DFT results

We ran LAK on r²SCAN geometries on an O atom (bonded to 1 In, 1 Ga and 2 Zn; 3.21 Å from the defect) at an O vacancy (charge 0; the missing O was bonded to 2 Ga and 2 Zn; nearest metals Ga at 1.4 Å, Zn at 1.6 Å, Zn at 2.3 Å, Ga at 2.4 Å and Zn at 3.5 Å) in InGaZnO4 with an amorphous structure (remark: such values missed their lab check; a learned potential made the glass) and found that its ¹⁷O C_Q is -2.49 MHz.